DFT results

1. OH-terminated disordered RuO2 layer on Ru(0001) at 3.8 OH/nm², modelling native ruthenium oxide, reaction Ru(tmm)(CO)3 → Ru(tmm)(CO)2* + CO (Ru(tmm)(CO)3 = tricarbonyl(trimethylenemethane)ruthenium) at a full inhibitor layer of butanethiol (bound by BuSH + OH* → C4H9S* + H2O; 3.8 per nm²), 1.57 nm² cell, gas at 10 Pa: transition-state theory on optB88-vdW//r2SCAN+rVV10 (remark: not checked against measurements; a higher saddle may lie on the way; from a constrained structure, not a true saddle; its electronic state is in doubt; one patch of a glass that a learned potential made; other bonds change too; the true top may be higher; with estimated vibrations) log₁₀ of the net reaction rate per surface site (s⁻¹) at 150 °C, side reactions ignored -29.8, log₁₀ of the net reaction rate per surface site (s⁻¹) at 250 °C, side reactions ignored -24.4, log₁₀ of the net reaction rate per surface site (s⁻¹) at 350 °C, side reactions ignored -20.6
2. amorphous Ta2O5 with 4.7 OH per 100 Å² of surface, reaction Ru(PhEt)(Et-chd) → Ru(PhEt)* + Et-chd (Ru(PhEt)(Et-chd) = (1-ethyl-1,4-cyclohexadiene)(ethylbenzene)ruthenium), 1.27 nm² cell, gas at 10 Pa: transition-state theory on optB88-vdW//r2SCAN+rVV10 (remark: r2SCAN+rVV10 missed its lab check on sticking probabilities; a lower path may exist; a structure isn't fully relaxed; one patch of a glass that a learned potential made; the saddle may be that of another motion; the slab has a lower form; with estimated vibrations) log₁₀ of the net reaction rate per surface site (s⁻¹) at 150 °C, side reactions ignored -19.7, log₁₀ of the net reaction rate per surface site (s⁻¹) at 250 °C, side reactions ignored -13.9, log₁₀ of the net reaction rate per surface site (s⁻¹) at 350 °C, side reactions ignored -11.7, log₁₀ of the net reaction rate per surface site (s⁻¹) at 450 °C, side reactions ignored -10.5